First-principles data

1. Cd3Zn2S3Se2 [R3m, no. 160]: LDA direction-averaged hole mass mh (harmonic mean) 0.251 m0